Computed values

Task: estimate the r²SCAN+rVV10 result for polar orthorhombic (Pca21) ZrO2 with Mg on 3.12% of the cation sites and Ta on 6.25% of the cation sites (stress-free, one quasi-random Zr29Ta2MgO64 cell).
Answer: mean static dielectric constant at fixed strain 25.3, low-frequency dielectric constant along [100], the long axis, at constant strain 21.6, ε22^S (static) 27.3 and static dielectric constant parallel to the polarization axis c at constant strain 27.0

Task: estimate the DFT (LDA) result for a (111) superlattice of perovskite SrTiO3 and LaAlO3 (1 and 1 cation planes in turn, stress-free, space group I-4, pseudocubic axes a ≤ b ≤ c, single domain at 0 K and fixed strain) (remark: the same calculation in r2SCAN+rVV10 missed its lab check; a very soft mode makes the permittivity uncertain normal to the layers; omits the quantum motion that keeps real SrTiO3 non-polar).
Answer: isotropic average of the static dielectric tensor 39.6, total (electronic + ionic) out-of-plane dielectric constant 39.6, εs along a 44.5, εb(0) 44.5 and c-axis static dielectric constant 29.7

Task: estimate the DFT (LDA) result for perovskite SrTiO3 containing 1 Sr vacancy and 2 interstitial H per 4 formula units (lowest-energy config. found, zero-stress cell, s.g. Cm, pc axes a ≤ b ≤ c, monodomain, const. strain, 0 K) (remark: the same calculation in r2SCAN+rVV10 missed its lab check; a very soft mode makes the permittivity uncertain along one axis; functionals disagree over twofold along one direction; the cell is polar, so this may be a frozen ferroelectric's response; omits the quantum motion that keeps real SrTiO3 non-polar).
Answer: isotropic average of the static dielectric tensor 440, εs along a 1260, εb(0) 33.2 and c-axis static dielectric constant 31.4

Q: What does DFT-r2SCAN give for monoclinic (P21/c) ZrO2 with N on 6.25% of the anion sites and compensating vacancies on 3.12% of the O sites (stress-free, Zr32O58N4 cell)?
A: The mean static dielectric constant at fixed strain is 20.1, the minimum principal static dielectric constant (clamped, constant strain) is 17.6, the middle principal static relative permittivity at fixed strain is 20.9 and the largest principal static εr at constant strain is 21.8.

Q: What does DFT-PBEsol give for Ge-substituted ZrO2 (monoclinic, P21/c) with a Ge cation fraction of 6.25% (Zr30Ge2O64 SQS supercell, one configuration, matched to the polar phase's (111) plane at 0% biaxial strain, own lowest-energy orientation) (remark: not checked against measurements; the monoclinic phase is strongly distorted)?
A: The mean static dielectric constant at fixed strain is 27.9, the εr,⊥ (static, clamped), long axis ~55° and twofold axis ~55° to the film's normal, normal within its acute angle is 24.7, the orientationally averaged ε∞ is 5.28, the minimum principal static dielectric constant (clamped, constant strain) is 18.6, the middle principal static relative permittivity at fixed strain is 26.4 and the largest principal static εr at constant strain is 38.7.

Task: estimate the DFT-HSE06 result for polar orthorhombic ZrO2 whose cation sites are 6.25% Y and 3.12% Ge, with 1.56% of the O sites vacant to compensate (fully relaxed, single Zr29Y2GeO63 SQS).
Answer: mean static dielectric constant at fixed strain 26.0, low-frequency dielectric constant along [100], the long axis, at constant strain 21.0, ε22^S (static) 26.7 and static dielectric constant parallel to the polarization axis c at constant strain 30.3

Q: What does DFT-PBEsol give for rutile TiO2 codoped with 1 Ga_Ti and 1 Sb_Ti per 8 f.u. (lowest-energy configuration found, relaxed at zero stress, space group Imm2, ideal rutile axes a ≤ b, single domain, clamped, 0 K) (remark: the same calculation in r2SCAN+rVV10 missed its lab check; a very soft mode makes the permittivity uncertain along one axis; the cell is polar, so this may be a frozen ferroelectric's response; undoped rutile TiO2 comes out much too soft)?
A: The isotropic average of the static dielectric tensor is 213, the εs along a is 228, the εb(0) is 228 and the c-axis static dielectric constant is 182.

Task: estimate the DFT (LDA) result for Co-doped m-Hf0.5Zr0.5O2 (P21/c), 9.38 cat% Co, with 4.69% compensating O vacancies (fully relaxed, single Zr15Hf14Co3O61 SQS) (remark: the gap is narrow, which makes responses unsure).
Answer: mean static dielectric constant at fixed strain 17.9, minimum principal static dielectric constant (clamped, constant strain) 15.8, middle principal static relative permittivity at fixed strain 18.6 and largest principal static εr at constant strain 19.3

Task: estimate the r²SCAN+rVV10 with PBEsol's Born charges and ε∞ result for a rutile-type TiO2–HfO2 superlattice with (100) interfaces (2 and 1 cation planes in turn, stress-free, space group Pnn2, the ideal rutile cell's axes, single domain at 0 K and fixed strain) (remark: this method missed its lab check; the rutile cell can't hold a distortion that may lower it; the cell is polar, so this may be a frozen ferroelectric's response; undoped rutile TiO2 comes out much too soft).
Answer: isotropic average of the static dielectric tensor 58.8, total (electronic + ionic) out-of-plane dielectric constant 51.0, εs along a 51.0, εb(0) 57.5 and c-axis static dielectric constant 68.1

Q: What does DFT-HSE06 give for Lu-Nb co-doped m-Hf0.5Zr0.5O2 (P21/c), 12.5 cat% Lu and 12.5 cat% Nb (fully relaxed, single Hf12Zr12Lu4Nb4O64 SQS)?
A: The mean static dielectric constant at fixed strain is 19.5, the minimum principal static dielectric constant (clamped, constant strain) is 16.0, the middle principal static relative permittivity at fixed strain is 20.1 and the largest principal static εr at constant strain is 22.3.

Q: What does r²SCAN+rVV10 with PBEsol's Born charges and ε∞ give for the 8-formula-unit BaZrO3 perovskite supercell with 6 Ca substituted for Ba (single-domain crystal at 0 K modeled by one zero-stress SQS, strain held fixed, space group P42mc, pseudocubic lattice constants a ≤ b ≤ c) (remark: this method missed its lab check; the perovskite cell's tilts and polarity may come from its cation order; the cell is polar, so this may be a frozen ferroelectric's response)?
A: The isotropic average of the static dielectric tensor is 49.1, the εs along a is 34.1, the εb(0) is 56.5 and the c-axis static dielectric constant is 56.5.

Q: What does DFT (LDA) give for o-Hf0.5Zr0.5O2 (Pca2₁, polar) with 1.56% of O sites vacant and uncompensated ((001) epitaxial film, 0% biaxial strain, alloy modeled by one Hf16Zr16O63 SQS) (remark: not checked against measurements)?
A: The mean static dielectric constant at fixed strain is 22.8, the κ along the surface normal of the film (static, fixed strain) is 23.1, the orientationally averaged ε∞ is 5.56, the low-frequency dielectric constant along [100], the long axis, at constant strain is 20.3, the ε22^S (static) is 25.0 and the static dielectric constant parallel to the polarization axis c at constant strain is 23.1.